Calculated properties

At the DFT (PBEsol) level, gamma-Mg2SiO4 (+1.6% (001) biaxial strain) shows an E_strain of 4.868 meV/atom and an average in-plane stress (tensile positive) of 5.345 GPa.

At the optB86b-vdW level, rutile GeO2 (+0.5% (001) biaxial strain) shows an E_strain of 0.397 meV/atom and an average in-plane stress (tensile positive) of 1.744 GPa.

According to Tersoff (force field), zinc-blende ZnO (+3% (111) biaxial strain) has an E_strain of 14.58 meV/atom and an average in-plane stress (tensile positive) of 6.507 GPa.

At the PET-OMat-S (machine-learned potential) level, C1 Ge2 Si1 (P-4m2, no. 115) (+3% (001) biaxial strain) shows an E_strain of 16.15 meV/atom and an average in-plane stress (tensile positive) of 5.178 GPa.